- zirconium tungsten silicide (ZrWSi2) in #187: DFT-r2SCAN formation energy per atom -0.21 eV atom⁻¹
- Zr-Sc compound Zr3Sc in #221: DFT-PBEsol formation energy per atom 0.02 eV atom⁻¹
- tantalum tungsten molybdenum arsenide (TaWMoAs3) in #156: SevenNet-0 (machine-learned potential) formation energy per atom -0.21 eV atom⁻¹
- cobalt nickel silicide (CoNiSi2) in #123: PET-OMat-S (machine-learned potential) formation energy per atom -0.35 eV atom⁻¹